DFT results

Compound & Case & Theory & Remark & Result \\
\hline
defect complex of an oxygen vacancy and an added hydrogen atom near the a-SiO2/a-InGaZnO4 heterointerface (model 2) & 0.4 Å into the amorphous SiO2 from interface 1 & HISS & one site in one model; a metastable level in HSE06; the same calculation in HSE06 missed its lab check & (0/-1) charge transition level above the VBM of amorphous InGaZnO4 3.27 eV \\
missing O atom with 2 F atoms added, near the boundary of amorphous Al2O3 on amorphous InGaZnO4 & 0.2 Å into the amorphous InGaZnO4 from interface 1 & TASK & one site in one model; a metastable level in HSE06; the same calculation in HSE06 missed its lab check & (+2/+1) charge transition level above the VBM of amorphous InGaZnO4 0.35 eV \\